Ir2Ga9 [Pc] by DFT (r2SCAN) (remark: metallic, and in good metals electrons carry most of the heat) -> ratio of bulk to shear moduli (K/G) 1.82, longitudinal sound velocity 4.52 km s⁻¹, shear-wave speed c_s 2.54 km s⁻¹, average sound velocity 2.83 km s⁻¹, θ_Debye 332 K, minimum lattice contribution to the thermal conductivity 0.83 W/mK; vs experimental value: Debye temperature 325 K (Rh2Ga9 type)